DFT results

We ran r2SCAN ΔSCF on r2SCAN+rVV10 geometries on a surface Rh atom (bonded to 9 Rh, and to F of the adsorbate; level with the adsorbate-free surface's top heavy atom; one of 8 alike) beside reacted ClF3 (split into Cl (on Rh) and 3 × F (on Rh)) on bare Rh(111) (coverage 1.01 per nm²) (remark: its lab check passed, but had no case like this; other products may be lower) and found that its Rh 3d5/2 binding energy (referenced to the Fermi level, calibrated to one measured line) is 306.91 eV, its ΔBE(Rh 3d5/2) vs. the substrate peak is -0.31 eV, its initial-state contribution to the substrate-referenced rhodium 3d5/2 binding-energy shift is -0.32 eV and its final-state contribution to the Rh 3d5/2 core-level shift relative to the substrate peak is 0.01 eV.